First-principles data

Pb at the Σ7 (321)[-111] symmetric tilt grain boundary in fcc Au (one solute atom per 0.95 nm²) was studied in DFT-r2SCAN (remark: not checked against measurements), where its free surface segregation energy E_seg (bulk Au substitutional reference, as-cleaved solute site, exothermic negative) equals -1.32 eV.